Relaxed structures from a DFT study of Cu on In's site at the P core of the perfect 60° dislocation in InP (F-43m)

They can include metastable forms and reference structures, such as a clean host or a free molecule. Learned potentials proposed many of the starting structures, and made any amorphous part.

The defect in the dipole's cell (CuIn287P288, charge -2), relaxed in r2SCAN:
576
Lattice="19.6787 -20.5315 -0.9592 23.5939 20.5315 0.4259 0 0 16.707" pbc="T T T"
P 25.762 -0.462 -0.313
P 23.928 -3.839 -0.031
In 19.036 -2.97 -0.031
In 26.348 -2.978 -0.029
P 21.705 -7.25 0.141
In 24.114 -6.4 0.112
P 16.688 -3.877 0.069
P 31.584 -3.552 0.099
P 21.528 -17.526 0.195
In 23.984 -16.653 0.181
P 24.14 -14.083 0.224
In 26.588 -13.258 0.233
P 26.642 -10.666 0.207
In 21.774 -9.813 0.207
In 29.073 -9.78 0.238
P 29.088 -7.171 0.158
In 16.891 -6.424 0.217
In 31.521 -6.197 0.203
In 16.806 -16.691 0.254
P 16.951 -14.134 0.324
In 19.342 -13.243 0.254
P 19.374 -10.683 0.259
In 14.611 -9.875 0.383
P 14.541 -7.34 0.393
In 11.983 -3.075 0.432
In 34.233 -2.896 0.388
P 12.235 -10.74 0.522
In 9.784 -6.54 0.582
P 35.138 -0.458 0.603
P 42.195 -0.458 0.554
In 37.576 0.416 0.561
P 7.393 -7.314 0.728
P 9.691 -4.022 0.659
In 5.504 -2.897 0.825
P 38.008 2.952 0.76
In 35.837 7.267 0.883
P 6.409 -0.442 0.999
In 33.404 4.02 0.964
P 33.423 6.539 1.008
In 1.387 0.46 1.071
In 31.01 10.692 1.087
In 9.092 0.391 1.151
P 9.289 2.95 1.165
P 31.063 3.131 1.193
In 28.649 7.365 1.19
P 28.609 9.893 1.202
In 11.824 3.712 1.346
P 11.783 6.327 1.295
P 26.303 6.417 1.317
P 21.491 9.822 1.345
P 14.211 9.862 1.276
In 16.651 10.699 1.336
In 23.892 10.705 1.304
P 16.732 13.277 1.326
P 23.978 13.263 1.326
In 26.375 14.18 1.265
P 26.655 16.727 1.334
In 26.458 3.865 1.402
P 19.114 6.402 1.404
In 14.2 7.256 1.354
In 21.522 7.26 1.386
In 19.182 14.109 1.357
P 19.427 16.667 1.413
In 21.889 17.557 1.414
P 16.851 2.98 1.489
P 24.099 2.966 1.498
In 19.266 3.839 1.507
P 14.909 -0.515 1.633
In 17.27 0.437 1.701
In 24.511 0.43 1.734
P 22.139 -0.458 1.76
P 29.315 -0.408 1.764
In 22.656 -2.983 2.032
P 20.266 -3.844 2.073
P 27.673 -3.793 2.097
In 15.476 -3.011 2.136
In 30.122 -2.863 2.131
In 31.508 0.742 2.093
P 25.368 -7.24 2.213
In 20.478 -6.398 2.223
In 27.792 -6.364 2.232
P 17.944 -17.57 2.334
In 20.358 -16.66 2.286
P 20.523 -14.098 2.338
In 22.94 -13.23 2.312
P 22.987 -10.662 2.298
P 30.275 -10.695 2.344
In 25.411 -9.814 2.288
P 18.097 -7.275 2.304
P 32.728 -7.137 2.32
In 15.794 -13.257 2.422
In 18.179 -9.828 2.352
P 15.803 -10.714 2.458
In 13.338 -6.493 2.479
In 35.206 -6.367 2.456
P 13.188 -3.961 2.47
P 35.404 -3.797 2.5
In 37.926 -2.982 2.544
In 11.026 -9.896 2.604
P 10.979 -7.374 2.646
P 38.617 -0.487 2.676
In 41.062 0.425 2.652
In 34.166 0.619 2.716
In 6.281 -6.423 2.844
In 8.777 -3.146 2.876
In 36.923 3.888 2.869
P 6.38 -3.883 2.96
P 34.538 3.132 3.021
P 37.006 6.423 2.952
P 2.616 -0.428 3.111
In 5.144 0.434 3.081
In 32.239 7.363 3.108
P 5.522 2.993 3.214
P 32.205 9.885 3.16
In 8.018 3.789 3.263
In 29.923 4.068 3.264
P 8.116 6.381 3.288
P 29.839 6.582 3.269
In 27.44 10.742 3.304
P 9.6 -0.733 3.376
In 10.565 7.223 3.373
In 25.114 7.28 3.409
P 17.867 9.825 3.428
P 25.065 9.834 3.388
In 20.291 10.68 3.433
In 13.003 10.777 3.352
P 20.382 13.243 3.438
P 27.479 13.281 3.353
In 22.802 14.127 3.419
In 25.511 17.601 3.424
P 13.145 2.873 3.46
P 27.644 2.994 3.487
P 15.454 6.395 3.458
P 22.729 6.4 3.478
In 17.879 7.252 3.484
P 23.072 16.681 3.477
In 13.609 0.308 3.641
P 20.506 2.974 3.615
In 15.562 3.811 3.554
In 22.894 3.843 3.576
P 18.524 -0.445 3.831
In 20.905 0.431 3.821
In 28.044 0.458 3.815
P 25.702 -0.47 3.861
P 23.918 -3.843 4.146
In 19.036 -2.968 4.142
P 16.69 -3.875 4.24
In 26.337 -2.976 4.153
P 21.699 -7.252 4.318
P 29.087 -7.172 4.339
In 24.109 -6.402 4.29
P 31.58 -3.539 4.276
P 21.543 -17.531 4.358
In 16.792 -16.701 4.43
In 24 -16.672 4.351
P 24.145 -14.098 4.393
In 26.589 -13.262 4.416
In 19.336 -13.246 4.431
P 19.371 -10.685 4.436
P 26.642 -10.671 4.384
In 21.77 -9.814 4.383
In 29.073 -9.78 4.421
In 16.89 -6.421 4.39
In 31.515 -6.181 4.385
P 16.947 -14.143 4.496
P 11.477 -0.687 4.515
In 14.608 -9.868 4.551
P 14.536 -7.332 4.552
In 12.082 -3.142 4.623
In 34.223 -2.819 4.572
P 12.227 -10.718 4.672
P 42.245 -0.472 4.702
In 9.814 -6.63 4.783
In 37.463 0.4 4.771
P 7.399 -7.33 4.914
P 9.803 -4.139 4.922
P 34.988 -0.361 4.895
P 37.997 2.928 4.934
In 35.835 7.286 5.047
In 5.368 -2.924 5.079
In 33.403 4.029 5.141
In 1.435 0.454 5.2
P 33.426 6.551 5.174
P 6.087 -0.44 5.286
In 31.483 0.701 5.275
In 31.004 10.682 5.268
In 8.59 0.419 5.398
P 9.225 2.924 5.39
P 31.03 3.239 5.352
In 28.642 7.368 5.373
P 28.601 9.893 5.383
In 11.796 3.637 5.52
P 11.772 6.278 5.472
P 26.297 6.418 5.495
In 14.186 7.234 5.529
P 14.207 9.845 5.453
P 21.485 9.818 5.523
In 16.647 10.686 5.51
In 23.885 10.698 5.483
P 16.736 13.263 5.498
P 23.954 13.255 5.508
In 19.185 14.103 5.528
In 26.346 14.163 5.458
P 26.555 16.713 5.539
In 26.451 3.865 5.562
P 19.112 6.4 5.583
In 21.52 7.257 5.564
P 19.438 16.659 5.577
In 21.902 17.551 5.568
P 16.852 2.971 5.674
P 24.092 2.964 5.679
In 19.262 3.837 5.687
P 14.934 -0.529 5.815
P 29.275 -0.38 5.935
In 17.277 0.427 5.895
In 24.493 0.428 5.927
P 22.12 -0.458 5.954
In 22.65 -2.983 6.21
P 20.261 -3.843 6.252
P 27.672 -3.789 6.272
In 15.503 -3.007 6.327
In 30.11 -2.812 6.288
P 25.365 -7.241 6.388
In 20.472 -6.399 6.4
In 27.789 -6.357 6.408
P 17.95 -17.574 6.501
In 20.364 -16.668 6.454
P 20.524 -14.104 6.51
In 22.941 -13.235 6.482
P 22.985 -10.665 6.471
P 30.274 -10.712 6.521
In 18.174 -9.831 6.527
In 25.408 -9.815 6.464
P 18.092 -7.276 6.48
P 32.731 -7.146 6.49
In 15.782 -13.276 6.592
P 15.799 -10.73 6.62
In 35.209 -6.373 6.621
P 35.417 -3.809 6.646
In 13.357 -6.526 6.667
P 13.238 -4.006 6.681
In 37.935 -2.989 6.711
In 11.037 -9.938 6.787
P 11.006 -7.427 6.848
P 38.662 -0.501 6.808
In 41.095 0.418 6.793
In 6.279 -6.442 7.026
In 8.777 -3.179 7.043
In 36.88 3.85 7.025
P 6.376 -3.906 7.146
In 33.719 0.606 7.068
P 36.993 6.394 7.107
P 34.495 3.078 7.19
P 2.48 -0.425 7.333
In 32.233 7.356 7.276
P 32.206 9.876 7.336
In 4.941 0.469 7.371
P 5.487 3.001 7.416
In 29.903 4.073 7.434
P 9.531 -0.746 7.501
In 7.992 3.798 7.487
P 8.104 6.385 7.479
P 29.831 6.589 7.454
In 27.436 10.73 7.49
In 13 10.768 7.527
P 27.474 13.269 7.535
P 13.125 2.849 7.639
P 15.441 6.38 7.634
In 10.563 7.198 7.551
In 25.108 7.275 7.587
P 17.857 9.814 7.606
P 25.059 9.829 7.567
In 20.279 10.67 7.612
P 20.363 13.234 7.62
In 22.779 14.117 7.604
In 25.435 17.597 7.639
P 27.626 3.015 7.665
In 15.539 3.796 7.728
P 22.723 6.394 7.658
In 17.867 7.241 7.662
P 23.017 16.673 7.668
In 13.549 0.275 7.78
P 20.497 2.97 7.799
In 22.887 3.838 7.757
P 25.714 -0.458 8.047
P 18.499 -0.446 8.044
In 20.887 0.428 8.021
In 28.054 0.491 7.961
P 23.918 -3.84 8.323
In 19.045 -2.967 8.328
In 26.336 -2.965 8.32
P 16.703 -3.87 8.437
P 31.6 -3.536 8.428
P 21.522 -17.526 8.543
In 23.977 -16.65 8.55
P 21.697 -7.253 8.495
P 29.093 -7.17 8.508
In 24.107 -6.4 8.464
In 31.523 -6.178 8.55
In 16.796 -16.699 8.598
P 24.136 -14.08 8.573
In 26.584 -13.252 8.606
In 19.337 -13.249 8.605
P 19.367 -10.686 8.613
P 26.641 -10.662 8.561
In 21.768 -9.817 8.559
In 29.075 -9.78 8.593
In 16.898 -6.418 8.574
P 16.945 -14.14 8.673
In 14.626 -9.898 8.726
P 14.562 -7.37 8.728
In 34.263 -2.851 8.731
P 11.407 -0.679 8.673
P 12.25 -10.76 8.842
In 12.05 -3.133 8.764
P 42.174 -0.467 8.905
P 35.122 -0.414 8.949
In 37.548 0.408 8.896
In 9.81 -6.652 8.954
P 7.396 -7.351 9.093
P 9.793 -4.164 9.09
P 37.999 2.944 9.098
In 35.851 7.255 9.212
In 5.348 -2.929 9.254
In 33.429 4.061 9.282
P 33.429 6.569 9.347
In 1.344 0.468 9.429
In 31.004 10.662 9.446
P 6.03 -0.447 9.47
In 31.595 0.735 9.511
P 31.066 3.226 9.48
In 8.569 0.344 9.58
P 9.194 2.874 9.581
In 28.647 7.353 9.564
P 14.2 9.831 9.63
P 28.601 9.879 9.571
In 26.335 14.155 9.635
In 11.748 3.591 9.691
In 26.44 3.874 9.736
P 11.761 6.247 9.654
P 26.294 6.422 9.677
In 14.169 7.216 9.705
In 21.506 7.245 9.742
P 21.475 9.807 9.7
In 16.638 10.679 9.689
In 23.874 10.688 9.661
P 23.944 13.245 9.685
P 16.724 13.258 9.677
In 19.171 14.097 9.712
P 26.537 16.702 9.716
P 19.097 6.383 9.761
P 19.413 16.656 9.766
In 21.868 17.55 9.766
P 16.819 2.956 9.856
P 24.091 2.96 9.86
In 19.238 3.818 9.867
P 29.38 -0.377 10.029
P 14.803 -0.533 10.067
P 22.136 -0.458 10.139
In 17.185 0.405 10.09
In 24.512 0.425 10.113
P 20.263 -3.843 10.44
P 27.683 -3.781 10.438
In 22.653 -2.985 10.391
In 30.132 -2.837 10.44
In 15.499 -2.994 10.51
In 20.356 -16.667 10.644
P 22.986 -10.661 10.649
In 25.41 -9.808 10.641
P 25.371 -7.233 10.563
In 20.475 -6.398 10.581
In 27.796 -6.353 10.576
P 17.938 -17.572 10.682
P 20.522 -14.102 10.69
In 22.939 -13.231 10.667
P 30.273 -10.712 10.693
In 18.175 -9.828 10.709
P 18.093 -7.273 10.666
P 32.729 -7.146 10.662
In 15.789 -13.266 10.776
P 15.799 -10.72 10.819
In 13.361 -6.575 10.825
In 35.205 -6.375 10.803
P 13.253 -4.055 10.784
P 35.408 -3.807 10.842
In 11.045 -10 10.947
In 37.923 -2.983 10.899
P 11.021 -7.498 10.989
P 38.614 -0.486 11.014
In 41.06 0.422 11.013
In 33.942 0.604 11.022
In 6.265 -6.459 11.197
In 8.722 -3.197 11.178
In 36.903 3.873 11.202
P 6.331 -3.933 11.32
P 34.519 3.1 11.34
P 36.999 6.412 11.298
P 2.469 -0.427 11.508
In 32.236 7.333 11.458
P 32.203 9.849 11.515
In 4.936 0.47 11.581
P 5.479 3.007 11.585
In 29.926 3.992 11.592
P 29.848 6.519 11.627
In 8.001 3.763 11.706
P 8.1 6.37 11.651
In 10.548 7.198 11.721
P 25.05 9.823 11.745
In 27.427 10.72 11.668
In 12.997 10.766 11.7
P 27.461 13.255 11.711
P 9.228 -0.762 11.803
P 27.629 3.008 11.834
P 15.425 6.361 11.812
P 22.718 6.39 11.835
In 17.854 7.227 11.838
In 25.101 7.271 11.768
P 17.851 9.803 11.782
In 20.273 10.663 11.789
P 20.361 13.227 11.797
In 22.778 14.114 11.783
P 23.016 16.668 11.847
In 25.434 17.599 11.822
P 13.062 2.843 11.856
In 15.505 3.775 11.913
In 22.885 3.835 11.932
P 20.497 2.965 11.971
In 13.505 0.312 12.127
In 28.158 0.509 12.087
P 18.495 -0.452 12.202
P 25.804 -0.447 12.209
In 20.884 0.423 12.189
P 23.933 -3.834 12.499
In 19.031 -2.97 12.511
In 26.353 -2.968 12.493
In 24.116 -6.395 12.64
P 16.68 -3.869 12.623
P 31.581 -3.547 12.61
P 21.527 -17.529 12.726
In 23.985 -16.661 12.723
P 26.641 -10.663 12.737
In 21.773 -9.812 12.737
P 21.707 -7.249 12.672
P 29.09 -7.17 12.683
In 31.52 -6.192 12.725
In 16.794 -16.698 12.78
P 24.142 -14.086 12.754
In 26.59 -13.254 12.772
In 19.338 -13.247 12.784
P 19.373 -10.685 12.791
In 29.073 -9.78 12.764
In 16.884 -6.418 12.754
P 11.207 -0.923 12.773
P 16.946 -14.139 12.854
In 14.608 -9.875 12.918
P 14.534 -7.338 12.935
In 12.042 -3.361 12.874
In 34.219 -2.863 12.915
P 12.231 -10.739 13.05
In 9.808 -6.808 13.097
P 9.779 -4.341 13.13
P 42.209 -0.472 13.086
P 34.979 -0.382 13.129
In 37.464 0.424 13.088
P 7.374 -7.397 13.258
P 37.989 2.948 13.282
In 5.362 -2.827 13.404
In 35.845 7.269 13.405
In 33.447 4.021 13.46
P 33.431 6.539 13.529
P 6.168 -0.393 13.599
Cu 8.345 0.444 13.576
In 1.391 0.457 13.626
In 30.985 10.624 13.62
P 9.129 2.667 13.724
P 31.08 3.189 13.691
In 28.651 7.313 13.726
P 28.589 9.84 13.738
P 11.747 6.251 13.825
P 14.198 9.831 13.804
In 23.88 10.698 13.839
In 26.347 14.178 13.807
In 11.604 3.595 13.868
In 26.451 3.857 13.925
P 19.103 6.391 13.936
P 26.293 6.404 13.851
In 14.16 7.213 13.88
In 21.511 7.253 13.918
P 21.48 9.814 13.878
In 16.638 10.676 13.864
P 16.73 13.255 13.852
P 23.956 13.256 13.863
In 19.177 14.098 13.888
P 19.422 16.656 13.942
P 26.568 16.723 13.891
P 16.836 2.962 14.023
P 24.097 2.954 14.03
In 19.251 3.827 14.037
In 21.883 17.549 13.95
P 14.835 -0.519 14.253
P 22.161 -0.456 14.293
P 29.326 -0.414 14.261
In 17.221 0.414 14.251
In 24.544 0.422 14.261
P 20.27 -3.844 14.609
P 27.682 -3.789 14.62
In 22.659 -2.983 14.563
In 30.136 -2.876 14.648
In 31.45 0.836 14.555
P 25.372 -7.235 14.741
In 15.453 -3.011 14.69
P 10.02 -0.759 14.684
In 20.359 -16.662 14.818
In 22.942 -13.23 14.84
P 22.989 -10.66 14.827
In 25.412 -9.81 14.817
P 18.097 -7.273 14.836
P 32.729 -7.142 14.841
In 20.479 -6.398 14.754
In 27.797 -6.361 14.756
P 17.942 -17.569 14.859
P 20.524 -14.099 14.867
P 30.273 -10.699 14.869
In 18.179 -9.827 14.883
In 15.794 -13.257 14.954
P 15.802 -10.714 14.992
In 13.333 -6.51 15.037
In 35.208 -6.377 14.973
P 13.171 -3.977 15.044
P 35.41 -3.808 15.005
In 8.889 -3.124 15.133
In 37.93 -2.987 15.074
In 11.034 -9.944 15.163
P 10.99 -7.43 15.224
P 38.625 -0.489 15.153
In 41.072 0.425 15.166
In 6.303 -6.403 15.348
In 34.083 0.651 15.319
P 6.471 -3.865 15.403
In 36.931 3.894 15.394
P 37.004 6.427 15.483
P 34.542 3.146 15.55
In 32.248 7.339 15.639
P 2.547 -0.427 15.707
In 5.064 0.452 15.684
In 8.008 3.763 15.728
P 32.204 9.859 15.696
P 5.493 3.004 15.773
In 29.936 4.019 15.816
P 8.108 6.369 15.825
P 29.854 6.537 15.811
In 27.445 10.742 15.83
In 10.551 7.216 15.884
In 25.112 7.279 15.941
P 25.068 9.834 15.918
In 13.001 10.771 15.874
P 27.5 13.283 15.871
P 13.118 2.928 15.979
P 27.643 3 16.02
P 15.448 6.401 15.986
P 22.728 6.398 16.007
In 17.875 7.253 16.014
P 17.862 9.824 15.961
In 20.285 10.678 15.966
P 20.373 13.241 15.975
In 22.791 14.124 15.959
P 23.043 16.677 16.03
In 25.468 17.607 15.997
P 20.506 2.972 16.143
In 15.553 3.823 16.076
In 22.895 3.841 16.105
In 13.564 0.411 16.27
In 20.908 0.43 16.344
In 28.102 0.488 16.336
P 18.523 -0.449 16.357
P 11.215 -0.655 16.54
